Calculated properties

- O(2×2)/Ru(0001) surface with hcp-site O at 1/4 ML coverage, surface Ru atom (bonded to 9 Ru, and to Si of the adsorbate; 1.2 Å below the adsorbate-free surface's top heavy atom) beside intact adsorbed SiF2, at a coverage of 0.99/nm²: r2SCAN ΔSCF on r2SCAN+rVV10 geometries (remark: its lab check passed, but had no case like this; a bond of the surface opens) core-level Ru 3d5/2 binding energy (from the Fermi level, calibrated to one measured line) 279.72 eV, core-level Ru 3d5/2 binding-energy shift (relative to the substrate's own line) -0.27 eV, initial-state part of the Ru 3d5/2 shift (relative to the substrate's own line) -0.33 eV, final-state (screening) part of the Ru 3d5/2 shift (relative to the substrate's own line) 0.06 eV